First-principles data

With r²SCAN+rVV10, we obtain for tetragonal EuHO (P4/nmm) a magnetic moment of 2.00 μB per atom.